{"compound": "polar orthorhombic ZrO2 (space group 29) with cation-site Y at 12.5% and compensating O vacancies on 3.12% of the O sublattice", "system": "at zero stress, single quasirandom Zr28Y4O62 supercell without domain walls, tensor axes: 1 long axis, 3 along P (P = 0 in fluorite)", "method": "r2SCAN meta-GGA", "remark": "not checked against measurements; a more distorted form of the stress-free polar phase is lower", "elastic tensor component C11 [GPa]": 327, "elastic tensor component C22 [GPa]": 361, "elastic tensor component C33 [GPa]": 374, "elastic tensor component C23 [GPa]": 130, "elastic tensor component C13 [GPa]": 109, "elastic tensor component C12 [GPa]": 135}
{"compound": "the gas-phase dissociation SrMe → Sr + CH3", "method": "CCSD(T)//ωB97X-D3(BJ)", "remark": "not checked against measurements", "bond dissociation energy at 0 K [eV]": 1.33}
{"compound": "non-polar orthorhombic (Pbcn) HfO2 with Sc on 6.25% of the cation sites, compensating vacancies on 1.56% of the O sites and uncompensated vacancies on 1.56% of the O sites", "system": "fully relaxed, single Hf30Sc2O62 SQS", "method": "r2SCAN+rVV10", "remark": "not checked against measurements", "relative energy (polar Pca2_1 phase = 0) [meV per formula unit]": 90.6}
{"compound": "SiH3SiH2* fragmentation step giving SiH3* + SiH2* on a CoSi2(110) slab with an Co/Si mixed termination", "method": "rev-vdW-DF2", "remark": "the barrier may be far too high, as the path may not begin at the reactant's lowest pose; an earlier saddle may be higher", "silicon–silicon distance in the transition structure (bond being broken) [Å]": 3.38, "transition-state imaginary-mode wavenumber with immobile slab atoms, sign dropped [cm^-1]": 93, "net adsorbate charge at the transition state from Bader analysis [e]": 0.28, "ZPVE correction to the forward barrier height [eV]": 0.03}
{"compound": "reaction Ru(cymene)(chd)* + O* → Ru(cyclo[C(C(CH3)2)CHCHC(CH3)CHCH])(chd)* + OH* on Ru(0001)", "system": "chd: 1,3-cyclohexadiene, cymene: p-cymene", "method": "optB88-vdW//rev-vdW-DF2", "remark": "the same calculation in rev-vdW-DF2 missed its lab check", "activation energy relative to the separately adsorbed reactants [eV]": 1.49}
{"compound": "amorphous In-Ga oxide (In:Ga = 1:2)", "system": "In atom (neighbours O at 2.11, 2.15, 2.21, 2.23, 2.24 and 2.26 Å; nearest metal Ga at 2.96 Å; 4.46 Å from the defect) at an O vacancy holding two H (charge +1; as H2; the missing O was bonded to 4 Ga; nearest metals Ga at 1.9 Å, Ga at 2.2 Å, Ga at 2.3 Å, Ga at 2.3 Å and Ga at 3.3 Å)", "method": "r2SCAN meta-GGA", "remark": "a learned potential made the glass; this form is never the stable one in HSE06", "local s spin magnetization inside the PAW sphere [electrons]": 0.001, "p-orbital spin population in the atom's PAW sphere [electrons]": 0.001, "d-orbital spin population in the atom's PAW sphere [electrons]": 0.001}
{"compound": "the asymmetric 35.4° grain boundary (1 -4 1)/(-11 -4 5) (Σ27) in CsCl-type RhAl", "method": "RPBE", "remark": "not checked against measurements", "grain boundary energy [J/m2]": 1.49}
{"compound": "Cl-covered Mo(100) at a coverage of 5.1 Cl atoms/nm², starting from the clean surface", "system": "A = 0.79 nm² per surface cell", "method": "RPBE//r2SCAN+rVV10", "remark": "a rebuilt layer, which a real surface needn't reach; r2SCAN+rVV10 missed its lab check on level shifts; r2SCAN+rVV10's magnetism here may be an artefact", "vacuum level relative to the Fermi level [eV]": 4.81, "work function change relative to the unmodified surface [eV]": 0.90}